DFT results

crystal	case	theory	remark	ionic polarization P_ion (nominal charges) [μC/cm2]
dysprosium- and tantalum-doped TiO2 anatase (1 Dy and 1 Ta in place of titanium in 16 formula units)	stress-free P1 structure, lowest-energy arrangement identified, parent anatase axes, a ≤ b	DFT (PBEsol)	not checked against measurements; the cell is polar, so this may be a frozen ferroelectric's response; includes local shifts around the defects	2.6